Compound & Space group & Functional & Remark & Energy of mixing from HfTe4 and HfSe4 in the P4/mcc structure [meV/atom] \\
\hline
Hf2 Se7 Te1 & No. 6 & LDA & doubtful: it includes the strain energy of another functional's geometry & 1.444 \\